trigonal SnSiGe2 in P3m1, +2% biaxial strain in the (0001) plane | HLE17 | computed bandgap energy 0.00 eV